First-principles data

- Zn₂Hg₂Se₂STe (#6): PBE0 energy of mixing from Hg4Se2STe and Zn4Se2STe in the Pm structure 5.768 meV/atom